When H(O) in m-HfO2 (H relaxed away from the three-coordinate oxygen site, -1 charge state) is calculated with HSE (remark: rough, as an atom is too loosely held to be harmonic), the H–O stretching force constant for the 4th nearest O among the neighbors of H and of its initial site is 0.7 eV/Å².